Crystal & Space group & System & Functional & Result \\
\hline
Cu2Ir3 & R-3m & Mn at the Ir position (next to 6 Cu and 6 Ir), on 1 of 21 sublattice sites & PBEsol & unit-cell parameter a 2.670 angstrom; unit-cell edge length c 31.96 angstrom; average bond length at the dopant site (12 nearest neighbors) 2.633 angstrom; ΔV_atom/V_atom -0.270 % \\
Nb2Mn3Pt & R-3m & Zn substituting for Pt, 1 in 4 & mBEEF & N(E) within ~0.4 eV of EF 0.980 states/eV per atom \\
AmSb & R-3m & Zr substituting for Am, 1 in 14 & PBEsol & spin polarisation of the electronic states near the Fermi level 7.70 %; total spin moment ms of the cell 6.561 μ_B; highest spin moment of any atom 6.212 μ_B \\
MoCrPt14 & P4/mmm & neutral Pt vacancy (site 4 of 5), 32-atom cell & r2SCAN & mean radial displacement of the defect's first coordination shell (positive outward) -0.075 angstrom; largest displacement of a host atom 0.088 angstrom \\